Task: estimate the r2SCAN+rVV10 result for an ultrathin sheet of monoclinic InTeI (P2_1/c) (1-layer-thick film).
Answer: valence band maximum below the vacuum level 6.08 eV